formula & functional & remark & result \\
\hline
I4/mcm Ta2B(211)/Fm-3m TiC(100) interface & r2SCAN+rVV10 & - & work of separation per unit area 3.82 J m⁻²; closest atomic contact across the interface 1.62 angstrom; ΔΦ (film relative to the substrate) -0.0145 eV \\
Fm-3m YP(100)/R-3m SrCN2(01-12) interface & r2SCAN+rVV10 & this method failed a lab check: work of separation & work of separation per unit area 1.02 J m⁻² \\